Calculated properties

Calculations on the homogeneous gas reaction Ti(CH₃)Cl₃ + O → Ti(CH₂)Cl₃ + OH (abstraction by O) with transition-state theory with Eckart tunneling on CCSD(T)//ωB97X-D3(BJ) (remark: not checked against measurements; a lower saddle may exist; its basis overbinds saddles with such heavy atoms, so the barrier is probably too low) yield a log10 rate constant (cm3 molecule-1 s-1, 100 °C, high-P limit) of -16.2, a log10 rate constant (cm3 molecule-1 s-1, 200 °C, high-P limit) of -15.4, a log10 rate constant (cm3 molecule-1 s-1, 300 °C, high-P limit) of -14.8 and a log10 rate constant (cm3 molecule-1 s-1, 400 °C, high-P limit) of -14.3. Calculations on the reaction H2O* → OH* + H* on Rh(111) precovered with 1.3 hfac per nm² (1.57 nm² cell, hfac: hexafluoroacetylacetonate) with RPBE//rev-vdW-DF2 yield a barrier height from the adsorbed reactant to the transition state of 1.43 eV and an activation energy of the reverse reaction from the separately adsorbed products of 0.87 eV. With r2SCAN, we obtain for vacancy-mediated Zr diffusion in palladium silicide (P6̄2m, no. 189) (substitutional on the Pd site, paired with V_Pd) a net atomic charge of Zr from Bader analysis, lowest-energy state of 1.71 e, a magnetic moment of the zirconium atom in the minimum-energy configuration of 0 Bohr magnetons, a ground-state relaxation volume of 0.6 Å3, a closest Zr-Si contact in the lowest-energy structure of 2.81 angstrom and a closest Zr-Pd contact in the lowest-energy structure of 2.82 angstrom. Calculations on the gas-phase protolysis Ni(tmeda)Cl2 + HN(CH3)2 → Ni(N(CH3)2)(tmeda)Cl + HCl (tmeda: tetramethylethylenediamine) with PBE0-D3(BJ)//ωB97X-D3(BJ) (remark: the same calculation in ωB97M-V missed its lab check on transition metals' reaction enthalpies) yield a reaction enthalpy ΔHr (298 K) of 148.3 kJ/mol. With DD-r2SCAN, we obtain for the Al–Al complex (Al_Si–Al_Si) in diamond cubic silicon (Fd3̄m, no. 227) (net spin moment: 0 μB for charge 0, 1 μB for charge -1) (remark: such values missed their lab check) a photoluminescence linewidth at 0 K for recombination of a conduction-band electron with the defect in charge state 0 of 0.22 eV and an emission linewidth at 0 K for hole capture by the -1 charge state of 0.14 eV. With r2SCAN+rVV10, we obtain for a free-standing (11-20) film of 8 cation layers cut from hexagonal (P-3m1) La2O3 (indexed on a 3.9 × 3.9 × 6.1 Å cell, with 2 H2O taken up on each face per 41 Å² cell) (remark: not checked against measurements) a mean nearest-neighbor cation–anion distance in cation layer 1 from the surface (two-face average) of 2.480 angstrom, a mean nearest-neighbor cation–anion distance in cation layer 2 from the surface (two-face average) of 2.466 angstrom, a mean nearest-neighbor cation–anion distance in cation layer 3 from the surface (two-face average) of 2.439 angstrom and a mean nearest-neighbor cation–anion distance in cation layer 4 from the surface (two-face average) of 2.447 angstrom. With r2SCAN+rVV10, we obtain for an N atom (in C12H29N3Ta; bonded to C and Ta, and to Zr of the surface) of reacted Ta(NtBu)(NEt2)3 (split into C12H29N3Ta (on O and Zr) and C4H10N (on Zr)) on bare (1̄11) surface of monoclinic ZrO₂ (0.56 nm⁻² coverage) (remark: other products may be lower) a N-C bond distance of 1.46 angstrom, a N-Ta bond distance of 1.85 angstrom, an adsorbate–surface N–Zr bond length of 2.54 angstrom and a vertical offset Δz from the highest non-H atom of the pre-adsorption surface of 1.7 angstrom. With HISS, we obtain for the V_O decorated with 2 H near the interface between Al₂O₃ and the (0001) face of 4H-SiC (0.8 Å inside the amorphous Al₂O₃ layer from interface 1, which it forms with the Si face ((0001)) of 4H-SiC) (remark: one site in one model; includes a wider rearrangement of the stack; not checked against measurements) an energy of the passivation reaction with atoms taken from or returned to H₂ molecules, for a Fermi level in the middle of the 4H-SiC band gap (negative when exothermic) of -0.74 eV. Calculations on the reaction Zn-O + NH3 → Zn-NH2 + H-O of one molecule with one Zn-O bond in a-Zn₂SiO₄ (one representative site: d(Zn–O) = 2.07 Å, attacked Zn neighbors 4 O, leaving O neighbors 1 Si + 3 Zn, ∠Zn–O–X = 98°, 113°, 121° from this bond) with PBE0-D3(BJ) on r2SCAN+rVV10 geometries (remark: a learned potential made the glass) yield a theoretical gamma-point energy gap of the simulation cell before exposure to the molecule of 4.84 eV, a theoretical Γ–Γ gap of the periodic cell at the reactant-complex geometry of 4.79 eV, a theoretical gamma-point energy gap of the simulation cell at the TS geometry of 4.40 eV and a theoretical product-state energy gap of the cell at the Gamma point of 4.27 eV. Calculations on randomly distributed Ru_Ni substitutional defects in nickel monosilicide (Pnma, no. 62) (12.0 defects per 100 lattice sites, i.e. 24% of the Ni sublattice) with LDA on PBEsol geometries (remark: a cell changed shape, which a film might not allow) yield a N(EF) of 0.30 states/(eV atom). Calculations on the reaction Ni(Me-amd)2(g) + 4 SiH3Cl(g) → NiSi2(s) + 2 CH3NC(CH3)NCH2(g) + 2 SiCl2(g) + 7 H2(g) (Me-amd: N,N'-dimethylacetamidinate) with r2SCAN+rVV10//rev-vdW-DF2 (remark: this method missed its lab check, putting depositions too far uphill) yield a reaction energy (electronic) of 4.04 eV, a Gibbs free energy of reaction at 200 °C and 1 bar partial pressure of each gas of -0.12 eV, a Gibbs free energy of reaction at 300 °C and 1 bar partial pressure of each gas of -0.86 eV and a Gibbs free energy of reaction at 400 °C and 1 bar partial pressure of each gas of -1.61 eV. Calculations on the recoil ejection of HfF from the surface of a-HfO₂ dosed with 0.8 HF per nm², starting from the bare surface (recoil: 27.29 eV to whole HfF, direction: outward normal, Hf-O bonds to surface: 5, depth of group's Hf below highest atom: 2.00 Å, cell: 1.19 nm², temperature: 0 K, one trajectory) with r2SCAN molecular dynamics (remark: a learned potential made the glass) yield a potential energy gain after 10.3 fs of 1.40 eV, a potential energy gain after 20.8 fs of 3.81 eV, a potential energy gain after 31.3 fs of 5.90 eV, a potential energy gain after 44.8 fs of 8.21 eV, a potential energy gain after 58.3 fs of 10.73 eV and a potential energy gain after 73.3 fs of 11.48 eV. With HSE06-D3(BJ)//r2SCAN+rVV10, we obtain for the etch reaction MnCl2(s) + 2 CH3CN(g) → MnCl2(CH3CN)2(g) of bulk MnCl2 (R-3m) (remark: only r2SCAN+rVV10 has a lab check's verdict) an overall reaction energy, normalised to the number of atoms removed of 0.90 eV. Calculations on an O atom (bonded to 4 Zn at 1.91 to 2.07 Å) in amorphous In-Ga-Zn-O (In:Ga:Zn = 2:1:3) (pristine structure from quench run 4) with r2SCAN with semicore states (remark: such values missed their lab check; a learned potential made the glass; the sign means little, as η is near 1) yield a ¹⁷O quadrupole coupling constant (C_Q) of -1.42 MHz. Calculations on the vacancy–Be complex (Vac_O–Be_Ga) in monoclinic gallium oxide (charge 0, spin 1/2, on the Ga site with 4 O at a mean 1.84 Å and the O site with 3 Ga at a mean 1.91 Å, about Cs symmetry, nucleus: Ga with 6 O at 1.93 to 2.12 Å, 3.08 Å from the atom with the most spin, mean of 2 alike) with PBEsol on HSE06 geometries (remark: this charge is never the stable one; the isotropic part lacks core polarization) yield a ⁶⁹Ga isotropic hyperfine coupling of 73.9 MHz and an axial hyperfine coupling constant b of ⁶⁹Ga (with A∥ = a + 2b) of 0.63 MHz. Calculations on the gas-phase ion-pair formation e⁻ + Hf(OMe)4(OMe2) → Hf(OMe)4⁻ + Me2O⁺ + e⁻ with r2SCAN-D4//ωB97X-D3(BJ) (remark: not checked against measurements) yield a thermochemical threshold at 0 K of 10.54 eV. Calculations on the sublimation 1/2 In2(C4H7O3)2(Me)4(s) → InC6H13O3(g) (C4H7O3 has SMILES COC(=O)C(C)[O-]) (molecular crystal, space group P21) with r2SCAN+rVV10//rev-vdW-DF2 (remark: the same calculation in rev-vdW-DF2 missed its lab check on differences between like compounds) yield a vibrationless sublimation energy Δ_subE at 0 K of 152.1 kJ/mol and a ΔH_sub(298 K) of 145.2 kJ/mol. Calculations on the reaction O-H* + Si(NMe2)4 → O-Si(NMe2)3* + HNMe2 (first ligand exchange) on SiO₂(101) (α-cristobalite, 4.9 single silanols/nm²) (calculated in a cell of 1.63 square nanometers) with r2SCAN+rVV10 yield a vacuum-referenced highest occupied level of the unreacted slab of -8.31 eV, an E_LUMO of the slab vs. vacuum (before the step) of -1.60 eV, an outward dipole moment of the cell at the transition state relative to the unreacted surface of 0.93 e Å and a Hirshfeld charge on the reacting O atom in the transition state of -0.38 e. With rev-vdW-DF2//r2SCAN+rVV10, we obtain for the reaction 1/2 Cl2(g) → Cl(surface) on InP (110) surface, bare before adsorption, with 4.1 × 10¹⁴ Cl atoms/cm² adsorbed (simulation cell with a 1.47 nm² cross-section parallel to the surface) (remark: r2SCAN+rVV10 missed its lab check on metals; a rebuilt layer, which a real surface needn't reach) a mean differential reaction energy over the coverage step from 2.7 per nm² to this coverage of -1.80 eV. Calculations on interstitial H in amorphous In-Ga-Zn oxide (In:Ga:Zn = 1:2:1) (171-atom sample no. 5) with HSE06 (relaxed in HSE06) + transition-state theory with r2SCAN prefactors (remark: a learned potential made the glass; the activation energy is too high, to judge by measurements; the highest saddle's energy is only estimated) yield a trap-limited defect diffusivity at 100 °C as log10(D in cm²/s), EF at the CBM, trapping in charge state -1 of -16.1, a trap-limited defect diffusivity at 200 °C as log10(D in cm²/s), EF at the CBM, trapping in charge state -1 of -13.0, a trap-limited defect diffusivity at 300 °C as log10(D in cm²/s), EF at the CBM, trapping in charge state -1 of -11.0 and a trap-limited defect diffusivity at 400 °C as log10(D in cm²/s), EF at the CBM, trapping in charge state -1 of -9.6. Calculations on substitutional Ni at the Mo site 1.2 Å below the Si-terminated (101̄1) surface of hexagonal MoSi₂ with rev-vdW-DF2 (remark: this method missed its lab check on pure metals) yield a substitutional formation energy referenced to ferromagnetic solid Ni and to solid Mo of 0.85 eV and a segregation energy ΔE_seg referenced to a like site 4.6 Å beneath the surface (negative values favour this site) of -0.77 eV. Calculations on an ordered monolayer of the sulfonic acid C6H6O3S (R-SO3H → RSO3* + ½ H2, R = phenyl) on bare Au(111) (3.43 molecules per nm², 1 per cell) with BEEF-vdW on rev-vdW-DF2 geometries (remark: not checked against measurements; without the herringbone reconstruction) yield an energy of reaction per attached molecule starting from the unfunctionalised substrate and the gas (negative if downhill) of 0.03 eV and a surface work function prior to functionalisation of 5.37 eV. Calculations on an O atom (bonded to 3 In and 1 Zn; 3.64 Å from the defect) at an O vacancy (charge +2; the missing O was bonded to 1 In, 1 Ga and 1 Zn; nearest metals Ga at 2.1 Å, Zn at 2.1 Å, In at 2.2 Å, Ga at 3.1 Å and Ga at 3.3 Å) in amorphous In-Ga-Zn-O (In:Ga:Zn = 3:2:1) with r2SCAN (remark: not checked against measurements; a learned potential made the glass; without the cell's charged background, about 0.2 eV higher per unit of positive charge; with the core hole its sign may differ) yield an O 1s binding energy shift in the initial-state approximation, relative to the O mean in the pristine film of 0.48 eV and an initial-state O 1s core-level binding energy shift relative to the same atom in the defect-free structure of 0.09 eV. With LAK on r2SCAN geometries, we obtain for an In atom (neighbours O at 2.09, 2.13, 2.14, 2.21, 2.22 and 2.51 Å; nearest metal Zn at 2.89 Å; 5.32 Å from the defect) at an O vacancy holding one H (charge 0; as H on metal; the missing O was bonded to 2 In and 1 Ga; nearest metals Ga at 1.6 Å, In at 1.7 Å, Ga at 3.3 Å, In at 3.4 Å and Zn at 3.5 Å) in amorphous In-Ga-Zn-O (In:Ga:Zn = 2:1:2) (remark: not checked against measurements; a learned potential made the glass; it may ionize in a larger cell; the isotropic part lacks core polarization; this form is never the stable one in HSE06) an isotropic ¹¹⁵In HFCC of 75.0 MHz, a ¹¹⁵In A-tensor principal value (smallest by absolute value) of 73.0 MHz, a middle eigenvalue of the In-115 hyperfine matrix (ordered by magnitude) of 73.0 MHz and a ¹¹⁵In A-tensor principal value (largest by absolute value) of 78.0 MHz.